First-principles data

PBEsol run on Mg4Hg4TeSSe6 [Cm] finished: density = 5.724 g/cm³, mean distance to the nearest neighbour = 2.592 Å, lattice constant a = 27.92 Å, lattice constant b = 4.301 Å, lattice constant c = 7.436 Å, β of the conventional cell = 94.99 °
r2SCAN run on Li7Ag2 [P-31m] finished: density = 2.765 g/cm³, mean distance to the nearest neighbour = 2.793 Å, lattice constant a = 5.118 Å, lattice constant c = 6.998 Å, mean distance from the Ag site to its 12 nearest neighbours = 2.871 Å
r2SCAN run on LiAlSn2O6 [Pmm2] finished: density = 5.031 g/cm³, mean distance to the nearest neighbour = 1.945 Å, lattice constant a = 3.292 Å, lattice constant b = 9.380 Å, lattice constant c = 3.926 Å, mean distance from the Sn site to its 4 nearest neighbours = 2.006 Å
HSE06 run on Na2AlBSe4 [I-4] finished: density = 3.610 g/cm³, mean distance to the nearest neighbour = 2.322 Å, lattice constant a = 6.444 Å, lattice constant c = 8.852 Å, mean distance from the Na site to its 4 nearest neighbours = 2.913 Å
HSE06 run on RbNa2Au3BiAs [R3m] finished: density = 7.731 g/cm³, mean distance to the nearest neighbour = 2.893 Å, lattice constant a = 5.961 Å, lattice constant c = 21.07 Å, mean distance from the As site to its 3 nearest neighbours = 2.518 Å
r2SCAN run on Pd4AuAgSn4 [Pm] finished: density = 10.28 g/cm³, mean distance to the nearest neighbour = 2.704 Å, lattice constant a = 5.637 Å, lattice constant b = 4.491 Å, lattice constant c = 7.692 Å, β of the conventional cell = 90.52 °
PBEsol run on Sc4IrCoFe2 [R-3m] finished: density = 7.561 g/cm³, mean distance to the nearest neighbour = 2.646 Å, lattice constant a = 4.386 Å, lattice constant c = 21.46 Å, mean distance from the Fe site to its 8 nearest neighbours = 2.685 Å
r2SCAN run on Cu2Au3Sn [Cmmm] finished: density = 14.05 g/cm³, mean distance to the nearest neighbour = 2.743 Å, lattice constant a = 4.196 Å, lattice constant b = 12.38 Å, lattice constant c = 3.807 Å, mean distance from the Au site to its 12 nearest neighbours = 2.862 Å
PBEsol run on rock-salt RbF [Fm-3m], +2% [001] uniaxial strain finished: density = 3.881 g/cm³, mean distance to the nearest neighbour = 2.795 Å, shortest distance from Rb to its first shell of neighbours = 2.795 Å, longest distance from Rb to its first shell of neighbours = 2.861 Å, mean transverse strain = -0.342 % [experiment: unstrained RbF (rock-salt, Fm-3m): density = 3.74 g/cm³]
r2SCAN run on L11 PtCo finished: density = 15.72 g/cm³, mean distance to the nearest neighbour = 2.646 Å, lattice constant a = 2.688 Å, lattice constant c = 12.86 Å, mean distance from the Co site to its 12 nearest neighbours = 2.667 Å [experiment: PtCo (P4/mmm): density = 15.5 g/cm³ (permanent magnet grade)]
r2SCAN run on Cd2GeSe4 [Ama2] finished: density = 5.176 g/cm³, mean distance to the nearest neighbour = 2.458 Å, lattice constant a = 7.916 Å, lattice constant b = 8.035 Å, lattice constant c = 12.37 Å
r2SCAN run on Ti4Co [Ibam] finished: density = 5.244 g/cm³, mean distance to the nearest neighbour = 2.513 Å, lattice constant a = 5.318 Å, lattice constant b = 12.16 Å, lattice constant c = 4.903 Å, mean distance from the Ti site to its first shell of neighbours = 2.882 Å
r2SCAN run on ZrAg3 [P4/nmm] finished: density = 9.174 g/cm³, mean distance to the nearest neighbour = 2.919 Å, lattice constant a = 3.020 Å, lattice constant c = 16.46 Å, mean distance from the Zr site to its 12 nearest neighbours = 3.078 Å
r2SCAN run on Ag4In3Sn3 [P2/c] finished: density = 7.907 g/cm³, mean distance to the nearest neighbour = 2.862 Å, lattice constant a = 6.304 Å, lattice constant b = 9.483 Å, lattice constant c = 7.955 Å, β of the conventional cell = 90.59 °
r2SCAN run on BAl6N6Sb [R3m] finished: density = 3.751 g/cm³, mean distance to the nearest neighbour = 1.881 Å, lattice constant a = 3.029 Å, lattice constant c = 63.26 Å, mean distance from the N site to its first shell of neighbours = 1.851 Å
r2SCAN run on VCu [Pm-3m] finished: density = 7.526 g/cm³, mean distance to the nearest neighbour = 2.541 Å, lattice constant a = 2.934 Å, mean distance from the Cu site to its 8 nearest neighbours = 2.541 Å